Calculated properties

LiFeW2O8 in C2/c, Sn substituting for Fe, 1 in 4
functional: vdW-DF2
remark: not the ground state; doubtful: it includes the strain energy of another functional's geometry
substitution energy E_sub: -0.8 eV

Ag₃Cu₄ in R3, Pd on the Cu site (site 1 of 2), sublattice concentration 1/16
functional: SevenNet-l3i5 (machine-learned potential)
substitution energy E_sub: -0.4 eV